At the DFT (LDA) level, lanthanum cobalt platinum silicide (LaCo2Pt2Si) (No. 65) (remark: doubtful: it includes the strain energy of another functional's geometry) shows an enthalpy of mixing ΔH_mix from the Cmmm end members LaPt4Si and LaCo4Si of -85.09 meV atom⁻¹.